Crystal & Symmetry & Case & Theory & Result & expt. \\
\hline
GeSiO$_{4}$ & P$\bar{4}$2$_{1}$m & - & r2SCAN & a-axis lattice constant 4.295 Å; c-axis length 5.561 Å & - \\
LiCrRu$_{2}$ & Fm$\bar{3}$m & Ir$_{Ru}$, on 1 of 16 sublattice sites & PBE & a-axis lattice constant 5.828 Å; average distance from the impurity site to the 8 nearest atoms 2.535 Å; ΔV$_{atom}$/V$_{atom}$ 0.137 % & - \\
Hf$_{2}$Ge & I4/mcm & - & PBEsol & a-axis lattice constant 6.555 Å; c-axis length 5.268 Å; ρ$_{calc}$ 12.61 g/cm3; mean nearest-neighbour (NN) spacing 2.748 Å; minimum nearest-neighbour distance 2.634 Å & a = 6.574, c = 5.361 Å (CuAl2 type) \\
Ga$_{2}$InSb$_{3}$ & P3m1 & Si$_{In}$, on 1 of 4 sublattice sites & PBEsol & a-axis lattice constant 4.422 Å; c-axis length 10.71 Å; average distance from the impurity site to the 4 nearest atoms 2.625 Å; ΔV$_{atom}$/V$_{atom}$ -1.275 % & - \\
ZnSiO3 & R32 & Ga substituting for Si, 12.5% Ga & PBE & a-axis lattice constant 4.990 Å; c-axis length 13.01 Å; average distance from the impurity site to the 6 nearest atoms 2.014 Å; ΔV$_{atom}$/V$_{atom}$ 1.704 % & - \\
CdInAlO$_{4}$ & R3m & Cl$_{O}$ (site 4 of 4), on 1 of 16 sublattice sites & PBEsol & a-axis lattice constant 3.326 Å; c-axis length 27.97 Å; mean separation between the doped site and its nearest neighbour (NN) 2.415 Å; ΔV$_{atom}$/V$_{atom}$ 3.950 % & - \\
SiO2 & C2 & - & r2SCAN & a-axis lattice constant 6.842 Å; b 7.628 Å; c-axis length 6.760 Å; ∠(a, c) of the conventional cell 103.0 ° & - \\
Ga$_{5}$PAs$_{4}$ & Cm & Sn$_{As}$ (site 3 of 4), on 1 of 12 sublattice sites & PBEsol & a-axis lattice constant 6.903 Å; b 3.989 Å; c-axis length 16.50 Å; average distance from the impurity site to the 4 nearest atoms 2.562 Å; ΔV$_{atom}$/V$_{atom}$ 1.670 % & - \\
WCoSi$_{4}$ & P4/mmm & - & PBEsol & a-axis lattice constant 3.528 Å; c-axis length 6.732 Å & - \\
ScAl5N6 & C2/m & - & r2SCAN & a-axis lattice constant 5.055 Å; b 8.772 Å; c-axis length 5.051 Å & - \\
YSc$_{2}$InN$_{4}$ & I4/mmm & Ga$_{Sc}$, on 1 of 8 sublattice sites & PBE & a-axis lattice constant 4.712 Å; c-axis length 9.224 Å; average distance from the impurity site to the 6 nearest atoms 2.340 Å; ΔV$_{atom}$/V$_{atom}$ -0.001 % & - \\
TaSiC2 & P-4m2 & N substituting for C, 1 in 16 & PBE & a-axis lattice constant 3.207 Å; c-axis length 4.822 Å; average distance from the impurity site to the 4 nearest atoms 2.003 Å; ΔV$_{atom}$/V$_{atom}$ -0.888 % & - \\
InAlN2 & P3m1 & - & r2SCAN & a-axis lattice constant 3.316 Å; c-axis length 10.87 Å; ρ$_{calc}$ 5.447 g/cm3; mean nearest-neighbour (NN) spacing 1.970 Å; minimum nearest-neighbour distance 1.864 Å & - \\
Bi$_{2}$Sb$_{2}$Se$_{3}$Te$_{3}$ & Pm & - & PBE+D3(BJ) & a-axis lattice constant 7.282 Å; b 4.206 Å; c-axis length 10.02 Å; ρ$_{calc}$ 7.145 g/cm3; mean nearest-neighbour (NN) spacing 2.946 Å; ∠(a, c) of the conventional cell 104.0 ° & - \\
NiB & Cmcm & - & PBEsol & a-axis lattice constant 2.890 Å; b 7.310 Å; c-axis length 2.971 Å; ρ$_{calc}$ 7.356 g/cm3; mean nearest-neighbour (NN) spacing 1.936 Å; minimum nearest-neighbour distance 1.789 Å & a = 2.93 Å (oC8, on the paper's own axes), density 7.13 g/cm³ (CrB type) \\
Ti5Ge3 & P63/mcm & - & PBEsol & a-axis lattice constant 7.499 Å; c-axis length 5.146 Å & a = 7.552, c = 5.234 Å (Mn5Si3 type (D8_8), X-ray diffraction) \\